Computed values

Compound  System  Method  Smallest Cl-W-Cl angle [degrees]  Largest Cl-W-Cl angle [degrees]  Cl-W-O angle [degrees]
gaseous WOCl4(AsH3)  name: (arsine)tetrachlorooxotungsten  ωB97X-D3(BJ)  88  160  100